We ran r2SCAN meta-GGA on BiNdO₆Te in P2₁2₁2₁, no. 19 (temperature: 300) and found that its lattice contribution to the thermal conductivity at 300 K, maximized over direction (Boltzmann equation, r2SCAN functional) is 1.89 W/(m·K), its average LTC at 300 K excluding isotope scattering, from r2SCAN Boltzmann transport calculations is 1.85 W/(m·K), its τ_4ph⁻¹/τ_tot⁻¹ for heat-carrying modes (r2SCAN-BTE, T = 300 K) is 6.2 %, its κ-weighted median phonon MFP (r2SCAN, BTE, 300 K) is 43.4 nm, its BTE-calculated LTC along the a axis at 300 K using r2SCAN is 1.85 W/(m·K) and its phonon thermal conductivity along b at 300 K from r²SCAN Boltzmann transport calculations is 1.78 W/(m·K).
When ZnGa2GeN4 in I-42m (temperature: 300) is calculated with r2SCAN meta-GGA, the lattice contribution to the thermal conductivity at 300 K, maximized over direction (Boltzmann equation, r2SCAN functional) is 88.66 W/(m·K), the average LTC at 300 K excluding isotope scattering, from r2SCAN Boltzmann transport calculations is 95.26 W/(m·K), the τ_4ph⁻¹/τ_tot⁻¹ for heat-carrying modes (r2SCAN-BTE, T = 300 K) is 3.3 %, the κ-weighted median phonon MFP (r2SCAN, BTE, 300 K) is 329.9 nm, the BTE-calculated LTC along the a axis at 300 K using r2SCAN is 84.55 W/(m·K) and the phonon thermal conductivity along b at 300 K from r²SCAN Boltzmann transport calculations is 84.55 W/(m·K).
We ran r2SCAN meta-GGA on GaAlF6 in R-3 (temperature: 300, grain: 20) and found that its lattice contribution to the thermal conductivity at 300 K, maximized over direction (Boltzmann equation, r2SCAN functional) is 15.27 W/(m·K), its average LTC at 300 K excluding isotope scattering, from r2SCAN Boltzmann transport calculations is 12.42 W/(m·K), its τ_4ph⁻¹/τ_tot⁻¹ for heat-carrying modes (r2SCAN-BTE, T = 300 K) is 6.9 %, its κ-weighted median phonon MFP (r2SCAN, BTE, 300 K) is 24.1 nm, its BTE-calculated LTC along the a axis at 300 K using r2SCAN is 10.96 W/(m·K) and its phonon thermal conductivity along b at 300 K from r²SCAN Boltzmann transport calculations is 10.96 W/(m·K).
When B3 AlSb is calculated with r2SCAN+rVV10, the lattice contribution to the thermal conductivity at 300 K, maximized over direction (Boltzmann equation, r2SCAN functional) is 56.28 W/(m·K).
When Pt8Ir2Te3Se17 in Pm (temperature: 300) is calculated with r2SCAN meta-GGA, the lattice contribution to the thermal conductivity at 300 K, maximized over direction (Boltzmann equation, r2SCAN functional) is 39.45 W/(m·K), the average LTC at 300 K excluding isotope scattering, from r2SCAN Boltzmann transport calculations is 19.73 W/(m·K), the τ_4ph⁻¹/τ_tot⁻¹ for heat-carrying modes (r2SCAN-BTE, T = 300 K) is 5.6 %, the κ-weighted median phonon MFP (r2SCAN, BTE, 300 K) is 103.7 nm, the BTE-calculated LTC along the a axis at 300 K using r2SCAN is 14.91 W/(m·K) and the phonon thermal conductivity along b at 300 K from r²SCAN Boltzmann transport calculations is 39.45 W/(m·K).
When As₂MgO₆ in P3̄1m, no. 162 (temperature: 300) is calculated with r2SCAN meta-GGA, the lattice contribution to the thermal conductivity at 300 K, maximized over direction (Boltzmann equation, r2SCAN functional) is 24.82 W/(m·K), the average LTC at 300 K excluding isotope scattering, from r2SCAN Boltzmann transport calculations is 19.85 W/(m·K), the τ_4ph⁻¹/τ_tot⁻¹ for heat-carrying modes (r2SCAN-BTE, T = 300 K) is 3.9 %, the κ-weighted median phonon MFP (r2SCAN, BTE, 300 K) is 45.5 nm, the BTE-calculated LTC along the a axis at 300 K using r2SCAN is 24.82 W/(m·K) and the phonon thermal conductivity along b at 300 K from r²SCAN Boltzmann transport calculations is 24.82 W/(m·K).
When Cd2Se3S in P21 (temperature: 300) is calculated with r2SCAN+rVV10, the lattice contribution to the thermal conductivity at 300 K, maximized over direction (Boltzmann equation, r2SCAN functional) is 1.72 W/(m·K), the average LTC at 300 K excluding isotope scattering, from r2SCAN Boltzmann transport calculations is 1.65 W/(m·K), the τ_4ph⁻¹/τ_tot⁻¹ for heat-carrying modes (r2SCAN-BTE, T = 300 K) is 12.4 %, the κ-weighted median phonon MFP (r2SCAN, BTE, 300 K) is 28.0 nm, the BTE-calculated LTC along the a axis at 300 K using r2SCAN is 1.66 W/(m·K) and the phonon thermal conductivity along b at 300 K from r²SCAN Boltzmann transport calculations is 1.63 W/(m·K).
When BeMgS₂ in I4̄2d, no. 122 (temperature: 300) is calculated with r2SCAN meta-GGA, the lattice contribution to the thermal conductivity at 300 K, maximized over direction (Boltzmann equation, r2SCAN functional) is 25.54 W/(m·K), the average LTC at 300 K excluding isotope scattering, from r2SCAN Boltzmann transport calculations is 25.05 W/(m·K), the τ_4ph⁻¹/τ_tot⁻¹ for heat-carrying modes (r2SCAN-BTE, T = 300 K) is 5.5 %, the κ-weighted median phonon MFP (r2SCAN, BTE, 300 K) is 94.0 nm, the BTE-calculated LTC along the a axis at 300 K using r2SCAN is 25.54 W/(m·K) and the phonon thermal conductivity along b at 300 K from r²SCAN Boltzmann transport calculations is 25.54 W/(m·K).
We ran r2SCAN meta-GGA on ordered In₀.₂₅Al₀.₇₅As in I4̄2m, no. 121 (temperature: 300) and found that its lattice contribution to the thermal conductivity at 300 K, maximized over direction (Boltzmann equation, r2SCAN functional) is 29.81 W/(m·K), its average LTC at 300 K excluding isotope scattering, from r2SCAN Boltzmann transport calculations is 28.49 W/(m·K), its τ_4ph⁻¹/τ_tot⁻¹ for heat-carrying modes (r2SCAN-BTE, T = 300 K) is 12.0 %, its κ-weighted median phonon MFP (r2SCAN, BTE, 300 K) is 353.8 nm, its BTE-calculated LTC along the a axis at 300 K using r2SCAN is 29.81 W/(m·K) and its phonon thermal conductivity along b at 300 K from r²SCAN Boltzmann transport calculations is 29.81 W/(m·K).
We ran r2SCAN meta-GGA on As₄CuGaSi₂ in I4̄, no. 82 (temperature: 300) and found that its lattice contribution to the thermal conductivity at 300 K, maximized over direction (Boltzmann equation, r2SCAN functional) is 28.03 W/(m·K), its average LTC at 300 K excluding isotope scattering, from r2SCAN Boltzmann transport calculations is 27.80 W/(m·K), its τ_4ph⁻¹/τ_tot⁻¹ for heat-carrying modes (r2SCAN-BTE, T = 300 K) is 9.9 %, its κ-weighted median phonon MFP (r2SCAN, BTE, 300 K) is 323.4 nm, its BTE-calculated LTC along the a axis at 300 K using r2SCAN is 28.03 W/(m·K) and its phonon thermal conductivity along b at 300 K from r²SCAN Boltzmann transport calculations is 28.03 W/(m·K).
When Ge₃O₈Ti in Pmmm, no. 47 (temperature: 300) is calculated with r2SCAN meta-GGA, the lattice contribution to the thermal conductivity at 300 K, maximized over direction (Boltzmann equation, r2SCAN functional) is 38.54 W/(m·K), the average LTC at 300 K excluding isotope scattering, from r2SCAN Boltzmann transport calculations is 26.94 W/(m·K), the τ_4ph⁻¹/τ_tot⁻¹ for heat-carrying modes (r2SCAN-BTE, T = 300 K) is 4.0 %, the κ-weighted median phonon MFP (r2SCAN, BTE, 300 K) is 40.7 nm, the BTE-calculated LTC along the a axis at 300 K using r2SCAN is 21.38 W/(m·K) and the phonon thermal conductivity along b at 300 K from r²SCAN Boltzmann transport calculations is 18.59 W/(m·K).
When ordered Cd₀.₅Zn₀.₅Te₀.₅S₀.₅ in Cc, no. 9 is calculated with r2SCAN meta-GGA, the lattice contribution to the thermal conductivity at 300 K, maximized over direction (Boltzmann equation, r2SCAN functional) is 6.48 W/(m·K).